According to r²SCAN, BaNiSn2Bi (I4mm) has a V/N of 26.9 Å³/atom.

At the r2SCAN+rVV10 level, monoclinic RbAcSiSe4 (#11) shows a V/N of 30.7 Å³/atom.

According to r²SCAN, monoclinic AgNO3·H2O (#5) has a V/N of 12.1 Å³/atom.

According to r²SCAN, Ba3Cd (P4/mmm) has a V/N of 52.3 Å³/atom.

At the r²SCAN level, monoclinic MgB12C2 (#6) shows a V/N of 7.9 Å³/atom.

According to r²SCAN, rhombohedral sodium azide has a V/N of 14.3 Å³/atom.

According to r²SCAN, hexagonal Ca2ZnSi3 (#187) has a V/N of 20.8 Å³/atom.

According to r2SCAN+rVV10, orthorhombic ScSnO(BO3) (#62) has a V/N of 13.5 Å³/atom.